Calculated properties

optB88-vdW//rev-vdW-DF2 gives adsorbed NH on the (211) surface of iridium (surface cell area 1.09 nm²) an average formation energy per adsorbed species at 14.6 per square nanometre, relative to NH3 and H2 in the gas phase of 0.69 eV and an average formation energy per adsorbed species at 16.4 per square nanometre, relative to NH3 and H2 in the gas phase of 0.81 eV.
transition-state theory with Eckart tunneling on ωB97M-V//ωB97X-D3(BJ) gives the protolytic elimination of HI from MoO2I2 + CH3OH to form MoO2(CH3O)I in the gas phase (remark: this method missed its lab check on rates) a log10(k∞/cm³ molecule⁻¹ s⁻¹) at 100 °C of -20.0, a log10(k∞/cm³ molecule⁻¹ s⁻¹) at 200 °C of -18.8, a log10(k∞/cm³ molecule⁻¹ s⁻¹) at 300 °C of -18.0 and a log10(k∞/cm³ molecule⁻¹ s⁻¹) at 400 °C of -17.4.
r2SCAN+rVV10 gives the reaction [CH2O]* + Mo(NtBu)2(NMe2)2 → NMe2* + [CH2O]Mo(NtBu)2(NMe2)* (Mo(NtBu)2(NMe2)2 = bis(tert-butylimido)bis(dimethylamido)molybdenum) at a full inhibitor layer of trimethoxy(propyl)silane (bound by Si(nPr)(OMe)3 → SiC5H13O2* + CH2O* + ½ H2; 2.0 per nm²) on bare W(110) (1.48 nm² cell) (remark: not checked against measurements; an unconfirmed saddle) an apparent barrier (transition state vs. separated reactants) of 1.60 eV and a transition-state energy relative to the adsorbed state of 2.49 eV.
DFT (r2SCAN) predicts that Si substituting for Ni at the coincidence interface of NiAl(110) with Ta-terminated WC-type TaN(0001) (one solute atom per 1.51 nm², matched at 13:20 surface cells, rotated by 16.1°, TaN strained by 1.5% and -0.6%) (remark: not checked against measurements; an idealized interface, with no sites tried inside the TaN; the host has moments that may be an artifact; the conductor would break within itself first) has an E_seg^FS, substitutional solute from bulk NiAl to the NiAl fracture surface (negative = bound) of -1.44 eV.
ωB97M-V//ωB97X-D3(BJ) gives gaseous Re(OH)3⁻ (anion of: trihydroxorhenium) a spin degeneracy of the electronic ground state of 4.
rev-vdW-DF2//PBE0-D3(BJ) gives the gas-phase reaction BH2N(C(CH3)(NCH3))(CH3) → CH3NC(CH3)NCH2 + BH3 (remark: not checked against measurements) an enthalpy change for the reaction at 298 K of 273.1 kJ/mol.
DFT (r2SCAN) predicts that orthorhombic IrSnY (No. 62) (structure optimized with r2SCAN, axes chosen so that c > a > b) has a Sharvin conductance per unit area through the (111) plane of 0.452 ×10¹⁵ S/m².
ωB97M-V//ωB97X-D3(BJ) gives the gas-phase dissociative ionization e⁻ + As(OMe)3 → As(OMe)2 + OCH3⁺ (rearranged) + 2 e⁻ (remark: not checked against measurements) a thermodynamic threshold energy at 0 K of 10.44 eV.
RPBE ΔSCF on r2SCAN+rVV10 geometries gives a Si atom (in C2H8NSi; bonded to 2 H and N, and to O of the surface) of reacted SiH3(NMe2) (split into C2H8NSi (on Mo and O) and H (on Mo)) on Mo(110) slab with a p(2×1) array of O adatoms in threefold-coordinated hollows (½ monolayer) (coverage 0.89 × 10¹⁴ cm⁻²) (remark: not checked against measurements; other products may be lower) a core-level Si 2p3/2 binding-energy shift (relative to Si bonded to 3 H and N in gaseous SiH3(NMe2), after adding the adsorbate-free surface's work function) of 0.00 eV.
a collision-limit estimate on ωB97M(2)//PBE0-D3(BJ) gives the gas-phase reaction In(OtBu) → In + OtBu (remark: not checked against measurements; spin-orbit coupling is treated only roughly) a log10 of the upper limit to the high-pressure-limit rate constant (s⁻¹) at 200 °C of -22.4, a log10 of the upper limit to the high-pressure-limit rate constant (s⁻¹) at 300 °C of -15.7 and a log10 of the upper limit to the high-pressure-limit rate constant (s⁻¹) at 400 °C of -10.9.
r2SCAN on r2SCAN+rVV10 geometries gives a surface Si atom (bonded to 2 Si and 5 Ti; 2.2 Å below the surface's top heavy atom; one of 16 alike) of bare C54-TiSi2(001) (remark: the thin slab distorts; the surface is metastable, as it has a lower form) a ground-state Bader charge of Si of -0.59 e and a Q_Bader of Si (final state, incl. core-hole charge) of -1.19 e.
r2SCAN+rVV10 gives the reaction O-Hf(NMe2)3* + H2O → O-Hf(NMe2)2(OH)* + HNMe2 (co-reactant's ligand exchange; following O-H* + Hf(NMe2)4 → O-Hf(NMe2)3* + HNMe2; the grafted Hf is bonded to one O and one OH of the surface) on amorphous InGaZnO4 with 6.9 OH per nm² (1.16 nm² cell) (remark: this method missed its lab check on barriers; a barrierless path may exist; a higher saddle may lie on the way; one patch of a glass that a learned potential made; other bonds change too; the saddle covers only a later part of the step) an activation energy from the start of the reaction path of 0.02 eV, an apparent activation energy (TS relative to the separated reactants) of -1.18 eV, a reverse activation energy from the adsorbed products of 0.66 eV and an overall energy barrier including desorption (largest rise from any state to a later one) of 0.90 eV.